DFT results

## ScHfCo2 (space group Fm-3m)
r²SCAN results
formation energy per atom: -0.4 eV atom⁻¹

## MnN<sub>3</sub>Tc<sub>2</sub> (space group P4/mmm)
r²SCAN results
formation energy per atom: -0.1 eV atom⁻¹

## Al<sub>2</sub>B<sub>2</sub>Cd<sub>5</sub>Ti<sub>2</sub> (space group P-6m2)
r²SCAN results
formation energy per atom: -0.3 eV atom⁻¹

## chalcopyrite BeGeP<sub>2</sub>
r²SCAN results
formation energy per atom: -0.3 eV atom⁻¹

## alpha-Cl<sub>2</sub>Pd (space group Pnnm)
HSE06+D3 results
formation energy per atom: -0.6 eV atom⁻¹
measured: formation enthalpy = -189.9 kJ/mol (298 K)

## LiLu<sub>2</sub>O<sub>4</sub>Rb (space group R3m)
r²SCAN results
formation energy per atom: -3.0 eV atom⁻¹

## C<sub>6</sub>Cl<sub>10</sub>N<sub>4</sub> (space group P-1)
r²SCAN+rVV10 results
formation energy per atom: 0.1 eV atom⁻¹

## Fe<sub>4</sub>LiNa<sub>3</sub>O<sub>8</sub> (space group P4<sub>3</sub>32)
r²SCAN results
formation energy per atom: -1.7 eV atom⁻¹

## KCdSb (space group P63/mmc)
PBE results
formation energy per atom: -0.4 eV atom⁻¹

## NiWMoO7 (space group R3)
r²SCAN+U results
formation energy per atom: -1.9 eV atom⁻¹

## Ca2NiSn2 (space group Pmmn)
r²SCAN results
formation energy per atom: -0.6 eV atom⁻¹

## Al<sub>2</sub>CuLi (space group Cmcm)
PBE results
formation energy per atom: -0.2 eV atom⁻¹

## SnO (space group P31c)
PBE results
formation energy per atom: -1.2 eV atom⁻¹
measured: SnO (P4/nmm): formation enthalpy = -67.7 kcal/mol (291 K)

## HgKLuTe<sub>3</sub> (space group R-3m)
r²SCAN results
formation energy per atom: -1.1 eV atom⁻¹

## KAlTe2 (space group I4/mcm)
r²SCAN results
formation energy per atom: -1.0 eV atom⁻¹

## FMnNaO (space group P3m1)
r²SCAN+U results
formation energy per atom: -2.3 eV atom⁻¹

## In<sub>2</sub>Ni<sub>7</sub>O<sub>26</sub>Si<sub>8</sub> (space group P1)
r²SCAN results
formation energy per atom: -2.2 eV atom⁻¹

## MnS<sub>3</sub>Tl<sub>4</sub> (space group P3m1)
r²SCAN results
formation energy per atom: -0.5 eV atom⁻¹

## CuGaNiZn (space group F-43m)
r²SCAN results
formation energy per atom: -0.2 eV atom⁻¹

## N<sub>2</sub>O<sub>2</sub>S<sub>3</sub> (space group P2<sub>1</sub>)
r²SCAN+rVV10 results
formation energy per atom: -0.2 eV atom⁻¹

## Cl<sub>6</sub>K<sub>2</sub>Ni (space group Fm-3m)
r²SCAN+rVV10 results
formation energy per atom: -1.3 eV atom⁻¹

## Mn(BF4)F2 (space group P21)
r²SCAN+U+rVV10 results
formation energy per atom: -2.8 eV atom⁻¹

## F<sub>6</sub>Na<sub>3</sub>Rh (space group Fddd)
r²SCAN results
formation energy per atom: -2.5 eV atom⁻¹

## CoGePr (space group P4/nmm)
r²SCAN results
formation energy per atom: -0.6 eV atom⁻¹